DFT results

With LDA, we obtain for a P-on-As substitution (PAs) (site 2 of 4) in Mn<sub>4</sub>As<sub>6</sub>S<sub>3</sub> [R3m, #160] (substitution level 1/12) (remark: doubtful: the average over energy may be far from the value at the Fermi level itself, and can even change the other way) a density of states within about 0.4 eV of the Fermi level of 0.299 states/eV per atom.